tetragonal Tl$_2$SeCl$_4$Br$_2$ (I4/mmm) ((001)-plane biaxial strain: -3%) was studied in PET-OMat-S (machine-learned potential), where its elastic strain energy equals 4.010 meV per atom and its average in-plane normal stress (+ tensile, − compressive) equals -0.764 GPa. tetragonal Ta$_2$Ru$_5$Co (P4/mmm) ((100)-plane biaxial strain: +3%) was studied in PET-OMat-S (machine-learned potential), where its elastic strain energy equals 22.29 meV per atom and its average in-plane normal stress (+ tensile, − compressive) equals 7.883 GPa. Within r²SCAN+D3(BJ), monoclinic TlInCl$_6$ (C2) (ε$_{biax}$ = -3.6% in the (001) plane, all other strains zero) is found to have an elastic strain energy of 14.46 meV per atom and an average in-plane normal stress (+ tensile, − compressive) of -2.342 GPa. C10H4Cl5NO2S (P-1) (-3% uniaxial strain along [001]) was studied in BEEF-vdW, where its elastic strain energy equals 0.464 meV per atom and its uniaxial stress σ (positive in tension) equals -0.235 GPa. Within SevenNet-l3i5 (machine-learned potential), chalcopyrite CuAlSe2 (I-42d) (+1% uniaxial strain along [001], other dimensions held) is found to have an elastic strain energy of 0.614 meV per atom and a uniaxial stress σ (positive in tension) of 0.880 GPa. Within PET-MAD-S 1.6 (machine-learned potential), CaLaSe2 (P4/mmm) (+1.5% biaxial strain in the (001) plane, other dimensions held) is found to have an elastic strain energy of 6.432 meV per atom and an average in-plane normal stress (+ tensile, − compressive) of 2.398 GPa. Within SevenNet-l3i5 (machine-learned potential), orthorhombic Mg$_3$Au$_2$Zn (Cmmm) (uniaxial strain ε = -2% along [010]) is found to have an elastic strain energy of 0.808 meV per atom and a uniaxial stress σ (positive in tension) of -0.739 GPa. Within vdW-DF-C09, PbBi2S4 (R-3m) (-1% biaxial strain in the (0001) plane) is found to have an elastic strain energy of 1.466 meV per atom and an average in-plane normal stress (+ tensile, − compressive) of -0.944 GPa. K2In2S3Te (C2) (-1% biaxial strain in the (010) plane) was studied in PET-OMat-S (machine-learned potential), where its elastic strain energy equals 0.727 meV per atom and its average in-plane normal stress (+ tensile, − compressive) equals -0.365 GPa. Within DFT (PBEsol), tetragonal La$_2$Ni$_3$ZnSb$_4$ (P-4m2) (uniaxial strain ε = -1% along [110]) is found to have an elastic strain energy of 0.633 meV per atom and a uniaxial stress σ (positive in tension) of -0.765 GPa. Within mBEEF, L12 TiPd$_3$ ((111)-plane biaxial strain: +1.2%) is found to have an elastic strain energy of 4.692 meV per atom and an average in-plane normal stress (+ tensile, − compressive) of 4.514 GPa. tetragonal Ca$_2$Ni$_2$O$_5$ (P4/mmm) ((110)-plane biaxial strain: +1.2%) was studied in PET-OMAD-S (machine-learned potential), where its elastic strain energy equals 2.620 meV per atom and its average in-plane normal stress (+ tensile, − compressive) equals 3.134 GPa. Within rigid-ion Morse (force field), CaSnO3 (R-3) (-1.5% biaxial strain in the (0001) plane) is found to have an elastic strain energy of 5.223 meV per atom and an average in-plane normal stress (+ tensile, − compressive) of -4.227 GPa. Within rVV10, triclinic C$_6$H$_8$Al$_2$O$_4$ (P-1) (uniaxial strain ε = +1% along [001]) is found to have an elastic strain energy of 0.023 meV per atom and a uniaxial stress σ (positive in tension) of 0.071 GPa. Within r²SCAN+D3(BJ), BiZnPTe (R-3m) (-1% biaxial strain in the (0001) plane) is found to have an elastic strain energy of 1.935 meV per atom and an average in-plane normal stress (+ tensile, − compressive) of -1.181 GPa. RuPdNi2B2 (Fmm2) (-1.6% biaxial strain in the (010) plane) was studied in r2SCAN meta-GGA, where its elastic strain energy equals 6.946 meV per atom and its average in-plane normal stress (+ tensile, − compressive) equals -7.108 GPa. Within PET-OMat-S (machine-learned potential), B2 IrAl (Pm-3m) (-0.75% biaxial strain in the (111) plane) is found to have an elastic strain energy of 2.143 meV per atom and an average in-plane normal stress (+ tensile, − compressive) of -3.381 GPa. Within r2SCAN meta-GGA, monoclinic Rb$_2$SrSn$_2$S$_4$ (C2/m) ((001)-plane biaxial strain: -1%) is found to have an elastic strain energy of 1.147 meV per atom and an average in-plane normal stress (+ tensile, − compressive) of -0.571 GPa. trigonal Cd$_2$Hg$_2$STe$_3$ (P3m1) ((0001)-plane biaxial strain: -1%) was studied in r2SCAN meta-GGA, where its elastic strain energy equals 1.518 meV per atom and its average in-plane normal stress (+ tensile, − compressive) equals -0.745 GPa. orthorhombic Ta$_{11}$W (Cmmm) (ε$_{biax}$ = +4.5% in the (001) plane, all other strains zero) was studied in PET-OMAD-S (machine-learned potential), where its elastic strain energy equals 78.09 meV per atom and its average in-plane normal stress (+ tensile, − compressive) equals 14.69 GPa. Mn3Cr5Fe3Si5 (R3m) (+3% biaxial strain in the (0001) plane) was studied in PET-OMat-S (machine-learned potential), where its elastic strain energy equals 21.17 meV per atom and its average in-plane normal stress (+ tensile, − compressive) equals 9.519 GPa. Within r2SCAN meta-GGA, chalcopyrite cadmium germanium arsenide (ε$_{biax}$ = +1.5% in the (110) plane, all other strains zero) is found to have an elastic strain energy of 4.718 meV per atom and an average in-plane normal stress (+ tensile, − compressive) of 1.993 GPa. manganese aluminum boride MAB phase ((100)-plane biaxial strain: -2.4%) was studied in HISS (remark: doubtful), where its elastic strain energy equals 13.71 meV per atom and its average in-plane normal stress (+ tensile, − compressive) equals -11.13 GPa. tetragonal YAlO$_2$S (P4mm) ((001)-plane biaxial strain: -1.2%) was studied in DFT-LDA, where its elastic strain energy equals 4.385 meV per atom and its average in-plane normal stress (+ tensile, − compressive) equals -4.174 GPa. tetragonal RuCu$_3$Al$_5$ (I-4m2) (uniaxial strain ε = +1.2% along [100]) was studied in PET-OMat-S (machine-learned potential), where its elastic strain energy equals 0.443 meV per atom and its uniaxial stress σ (positive in tension) equals 0.773 GPa. tetragonal manganese gallium selenide (I-4) (uniaxial strain ε = +0.5% along [001]) was studied in MACE-MPA-0 (machine-learned potential), where its elastic strain energy equals 0.066 meV per atom and its uniaxial stress σ (positive in tension) equals 0.165 GPa. Within MACE-MPA-0 (machine-learned potential), tetragonal CaLaZn (I4mm) (uniaxial strain ε = -0.8% along [100]) is found to have an elastic strain energy of 0.275 meV per atom and a uniaxial stress σ (positive in tension) of -0.353 GPa. Within MACE-MPA-0 (machine-learned potential), orthorhombic UIrSi (Pnma) ((001)-plane biaxial strain: +1%) is found to have an elastic strain energy of 1.614 meV per atom and an average in-plane normal stress (+ tensile, − compressive) of 1.399 GPa. MoWO6 (P4mm) (-2% biaxial strain in the (001) plane) was studied in PET-MAD-S 1.6 (machine-learned potential), where its elastic strain energy equals 12.43 meV per atom and its average in-plane normal stress (+ tensile, − compressive) equals -7.039 GPa. Within EAM (force field), cubic WCu$_3$ (Fm-3m) ((001)-plane biaxial strain: -1.2%) is found to have an elastic strain energy of 0.520 meV per atom and an average in-plane normal stress (+ tensile, − compressive) of -0.509 GPa. Within MACE-MPA-0 (machine-learned potential), MgHf2Ni4Al (P-3m1) (+1% biaxial strain in the (10-10) plane) is found to have an elastic strain energy of 2.427 meV per atom and an average in-plane normal stress (+ tensile, − compressive) of 2.577 GPa. tetragonal indium monoselenide (I4/mmm) ((110)-plane biaxial strain: -2%) was studied in PET-MAD-S 1.6 (machine-learned potential), where its elastic strain energy equals 8.376 meV per atom and its average in-plane normal stress (+ tensile, − compressive) equals -2.856 GPa.